HSE06+D3(BJ) predicts that NbS2 (R-3m) (-1.5% biaxial strain in the (0001) plane, other dimensions held) has a lowest zone-centre optic mode frequency (negative when imaginary) of 245.0 cm⁻¹.
DFT (r2SCAN) predicts that Cu2Sb-type AlMnGe (P4/nmm, #129) (+1% strain applied along the [001] axis) has a lowest zone-centre optic mode frequency (negative when imaginary) of 122.0 cm⁻¹.
DFT-PBEsol predicts that ZnRh2Ta (I4/mmm, #139) has a lowest zone-centre optic mode frequency (negative when imaginary) of 133.7 cm⁻¹, a phonon-limited in-plane resistivity ρab at 300 K of 32.07 micro-ohm cm, a phonon-limited resistivity along the c axis at 300 K of 5.376 micro-ohm cm, an electron-phonon coupling constant λ of 0.233 and an electron mean free path at 300 K of 12.77 nm.
hybrid DFT (HSE06) gives Al4NP2Sb (P-4m2, #115) ((110) in-plane biaxial strain of -0.8%) a lowest zone-centre optic mode frequency (negative when imaginary) of 67.62 cm⁻¹.